Simulation summary

[r2SCAN, with independent particles] Ni2Ca3O6 (I4/mmm): imaginary part of the film's refractive index at 365 nm = 0.69, n (film, λ = 365 nm) = 1.81
[r2SCAN, with independent particles] ZrYN2 (R-3m): imaginary part of the film's refractive index at 365 nm = 0.61, n (film, λ = 365 nm) = 2.26
[r2SCAN, with independent particles] GaTi2C MAX phase (P63/mmc): imaginary part of the film's refractive index at 365 nm = 2.32, n (film, λ = 365 nm) = 2.71
[r2SCAN, with independent particles] HfZr3 (P-6m2): imaginary part of the film's refractive index at 365 nm = 3.19, n (film, λ = 365 nm) = 1.96
[r2SCAN with the gap of HSE06, with independent particles] Zn2La2O5 (Pnma): imaginary part of the film's refractive index at 365 nm = 0.00, n (film, λ = 365 nm) = 2.14
[r2SCAN, with independent particles] NiHf2N2 (P-3m1): imaginary part of the film's refractive index at 365 nm = 2.11, n (film, λ = 365 nm) = 2.18
[r2SCAN+rVV10, with independent particles] SnZnCu2Te3Se (Cm): imaginary part of the film's refractive index at 365 nm = 1.38, n (film, λ = 365 nm) = 3.42
[r2SCAN, with independent particles] UHTe (P-6m2): imaginary part of the film's refractive index at 365 nm = 1.03, n (film, λ = 365 nm) = 3.64
[r2SCAN with the gap of HSE06, with independent particles] GaGeO3 (P-31m): imaginary part of the film's refractive index at 365 nm = 0.00, n (film, λ = 365 nm) = 1.99
[r2SCAN, with independent particles] CoLaGe (P4/nmm): imaginary part of the film's refractive index at 365 nm = 2.04, n (film, λ = 365 nm) = 2.56
[r2SCAN, with independent particles] Ti2SnN (P63/mmc): imaginary part of the film's refractive index at 365 nm = 2.28, n (film, λ = 365 nm) = 2.79
[r2SCAN+rVV10, with independent particles] PbHg3Li4 (P4/mmm): imaginary part of the film's refractive index at 365 nm = 2.87, n (film, λ = 365 nm) = 0.50
[r2SCAN, with independent particles] AlCr8Ta3 (P3m1): imaginary part of the film's refractive index at 365 nm = 3.57, n (film, λ = 365 nm) = 2.95
[r2SCAN, with independent particles] Pd3Sn2As (Cmc21): imaginary part of the film's refractive index at 365 nm = 2.77, n (film, λ = 365 nm) = 2.00
[r2SCAN+rVV10, with independent particles] Sn4Pd6Sr (P-6m2): imaginary part of the film's refractive index at 365 nm = 2.25, n (film, λ = 365 nm) = 1.78
[r2SCAN, with independent particles] Pr5GeSi2 (I4/mcm): imaginary part of the film's refractive index at 365 nm = 2.25, n (film, λ = 365 nm) = 2.61
[r2SCAN+U with the gap of HSE06, with independent particles] HfVO4 (P2/c): imaginary part of the film's refractive index at 365 nm = 0.03, n (film, λ = 365 nm) = 2.46
[r2SCAN, with independent particles] Sc4GeN3 (P63/mmc): imaginary part of the film's refractive index at 365 nm = 1.50, n (film, λ = 365 nm) = 2.27
[r2SCAN+rVV10, with independent particles] IrBa3N3 (P63/m): imaginary part of the film's refractive index at 365 nm = 0.82, n (film, λ = 365 nm) = 2.78
[r2SCAN, with independent particles] GaMg2 (P-62c): imaginary part of the film's refractive index at 365 nm = 3.97, n (film, λ = 365 nm) = 1.00
[r2SCAN, with independent particles] Zn2CuSr3 (Pnma): imaginary part of the film's refractive index at 365 nm = 1.75, n (film, λ = 365 nm) = 0.90
[r2SCAN, with independent particles] CdLi2Ge (Fm-3m): imaginary part of the film's refractive index at 365 nm = 3.44, n (film, λ = 365 nm) = 0.99
[r2SCAN, with independent particles] Pd4Mg (I4/m): imaginary part of the film's refractive index at 365 nm = 2.70, n (film, λ = 365 nm) = 1.83
[r2SCAN, with independent particles] Ga9Ru3Dy2 (Cmcm): imaginary part of the film's refractive index at 365 nm = 2.71, n (film, λ = 365 nm) = 3.27
[r2SCAN, with independent particles] Nb4CrSi3 (I4/mcm): imaginary part of the film's refractive index at 365 nm = 2.72, n (film, λ = 365 nm) = 2.98
[r2SCAN+rVV10, with independent particles] Ta4MnS8 (P63/mmc): imaginary part of the film's refractive index at 365 nm = 1.19, n (film, λ = 365 nm) = 3.19
[r2SCAN, with independent particles] ZnZr2N (Cmcm): imaginary part of the film's refractive index at 365 nm = 2.37, n (film, λ = 365 nm) = 2.10
[r2SCAN, with independent particles] A15 V3Si: imaginary part of the film's refractive index at 365 nm = 3.57, n (film, λ = 365 nm) = 2.60
[r2SCAN, with independent particles] PdCaGe (Pnma): imaginary part of the film's refractive index at 365 nm = 2.02, n (film, λ = 365 nm) = 1.85
[r2SCAN, with independent particles] Sr2Au3Zn2 (Cmcm): imaginary part of the film's refractive index at 365 nm = 2.12, n (film, λ = 365 nm) = 1.45
[r2SCAN, with independent particles] ZnFe4 (Fmmm): imaginary part of the film's refractive index at 365 nm = 2.62, n (film, λ = 365 nm) = 2.60
[r2SCAN, with independent particles] BiGa2Ba5 (I4/mcm): imaginary part of the film's refractive index at 365 nm = 1.97, n (film, λ = 365 nm) = 2.25